| formula | symmetry | theory | result |
|---|---|---|---|
| hexagonal Ti6MoGa intermetallic | P-6m2 | DFT (r2SCAN) | Bader partial charge averaged over Ti sites 0.67 e; Bader partial charge averaged over Mo sites -2.50 e; Bader partial charge averaged over Ga sites -1.54 e |
| trigonal strontium ytterbium iodide (Sr2YbI6) | P-31m | r2SCAN+rVV10 | Bader partial charge averaged over Sr sites 1.54 e; Bader partial charge averaged over Yb sites 1.51 e; Bader partial charge averaged over I sites -0.77 e |
| hexagonal YScO3 (yttrium scandate) | P6_3/mmc | DFT (r2SCAN) | Bader partial charge averaged over Y sites 2.25 e; Bader partial charge averaged over Sc sites 2.07 e; Bader partial charge averaged over O sites -1.44 e |
| cubic MoCo2Zn intermetallic | Fm-3m | DFT (r2SCAN) | Bader partial charge averaged over Mo sites 0.55 e; Bader partial charge averaged over Co sites -0.33 e; Bader partial charge averaged over Zn sites 0.10 e |
| tetragonal EuV2PoO8 | I-4m2 | DFT (r2SCAN) | Bader partial charge averaged over Eu sites 1.90 e; Bader partial charge averaged over V sites 2.22 e; Bader partial charge averaged over Po sites 2.57 e; Bader partial charge averaged over O sites -1.11 e |
| Mg2ZnGa3 | Fmmm | DFT (r2SCAN) | Bader partial charge averaged over Mg sites 1.58 e; Bader partial charge averaged over Zn sites -0.61 e; Bader partial charge averaged over Ga sites -0.85 e |
| trigonal Y2Au6Zn intermetallic | P-3m1 | DFT (r2SCAN) | Bader partial charge averaged over Y sites 1.89 e; Bader partial charge averaged over Au sites -0.72 e; Bader partial charge averaged over Zn sites 0.52 e |
| monoclinic Ti4O3F9 | C2 | r2SCAN+U | Bader partial charge averaged over Ti sites 2.42 e; Bader partial charge averaged over O sites -1.04 e; Bader partial charge averaged over F sites -0.73 e |
| VNi2Pd | I4/mmm | DFT (r2SCAN) | Bader partial charge averaged over V sites 1.20 e; Bader partial charge averaged over Ni sites -0.25 e; Bader partial charge averaged over Pd sites -0.70 e |
| monoclinic La2Mn2C2N | C2/m | DFT (r2SCAN) | Bader partial charge averaged over La sites 1.56 e; Bader partial charge averaged over Mn sites 0.90 e; Bader partial charge averaged over C sites -1.64 e; Bader partial charge averaged over N sites -1.64 e |
| triclinic C18H24CuN2O16S2 | P-1 | r2SCAN+rVV10 | Bader partial charge averaged over N sites -1.42 e; Bader partial charge averaged over H sites 0.36 e; Bader partial charge averaged over Cu sites 1.29 e; Bader partial charge averaged over C sites 0.39 e; Bader partial charge averaged over O sites -1.28 e; Bader partial charge averaged over S sites 3.21 e |
| hexagonal calcium mercury germanide (CaHgGe) | P6_3mc | DFT (r2SCAN) | Bader partial charge averaged over Ca sites 1.40 e; Bader partial charge averaged over Hg sites -0.72 e; Bader partial charge averaged over Ge sites -0.69 e |
| hexagonal barium palladium gold phosphide (Ba2PdAuP2) | P-6m2 | r2SCAN+rVV10 | Bader partial charge averaged over Ba sites 1.33 e; Bader partial charge averaged over Pd sites -0.46 e; Bader partial charge averaged over Au sites -0.53 e; Bader partial charge averaged over P sites -0.83 e |
| orthorhombic nickel sulfide (Ni6S5) | Cmc2_1 | DFT (r2SCAN) | Bader partial charge averaged over Ni sites 0.52 e; Bader partial charge averaged over S sites -0.62 e |
| Y2OsB6 | Pbam | DFT (r2SCAN) | Bader partial charge averaged over Y sites 1.75 e; Bader partial charge averaged over Os sites -0.16 e; Bader partial charge averaged over B sites -0.55 e |
| orthorhombic gadolinium platinum germanide (GdPtGe) | Pnma | DFT (r2SCAN) | Bader partial charge averaged over Gd sites 1.64 e; Bader partial charge averaged over Pt sites -1.43 e; Bader partial charge averaged over Ge sites -0.21 e |
| KNpGeBr6 | P-31c | r2SCAN+U | Bader partial charge averaged over K sites 0.87 e; Bader partial charge averaged over Np sites 1.99 e; Bader partial charge averaged over Ge sites 1.03 e; Bader partial charge averaged over Br sites -0.65 e |
| orthorhombic Y3AsO7 | Cmcm | DFT (r2SCAN) | Bader partial charge averaged over Y sites 2.25 e; Bader partial charge averaged over As sites 2.85 e; Bader partial charge averaged over O sites -1.37 e |
| MnC6O2N6H8 | C2/m | r2SCAN+rVV10 | Bader partial charge averaged over Mn sites 1.62 e; Bader partial charge averaged over C sites 1.33 e; Bader partial charge averaged over O sites -1.21 e; Bader partial charge averaged over N sites -1.45 e; Bader partial charge averaged over H sites 0.19 e |
| cubic Y2IrPd intermetallic | Fm-3m | DFT (r2SCAN) | Bader partial charge averaged over Y sites 1.67 e; Bader partial charge averaged over Ir sites -2.07 e; Bader partial charge averaged over Pd sites -1.26 e |
| tetragonal SrIr3Ga4 intermetallic | P4/mmm | DFT (r2SCAN) | Bader partial charge averaged over Sr sites 1.42 e; Bader partial charge averaged over Ir sites -1.27 e; Bader partial charge averaged over Ga sites 0.59 e |
| monoclinic Zr2CoPdCu intermetallic | P2_1/m | DFT (r2SCAN) | Bader partial charge averaged over Zr sites 1.52 e; Bader partial charge averaged over Co sites -1.09 e; Bader partial charge averaged over Pd sites -1.51 e; Bader partial charge averaged over Cu sites -0.44 e |
| tetragonal SrGa2Al6 intermetallic | P4/mmm | DFT (r2SCAN) | Bader partial charge averaged over Sr sites 1.32 e; Bader partial charge averaged over Ga sites -1.56 e; Bader partial charge averaged over Al sites 0.30 e |
| monoclinic rubidium potassium barium bromide (Rb3K2BaBr6) | C2/m | r2SCAN+rVV10 | Bader partial charge averaged over Rb sites 0.81 e; Bader partial charge averaged over K sites 0.83 e; Bader partial charge averaged over Ba sites 1.29 e; Bader partial charge averaged over Br sites -0.89 e |